Simulation summary

We ran OFR2 on tetragonal Lu5ScRu4Al2 in No. 139 (remark: doubtful: it includes the strain energy of another functional's geometry) and found that its energy of mixing from Sc3Ru2Al and Lu3Ru2Al in the P4/mmm structure is 12.12 meV/atom.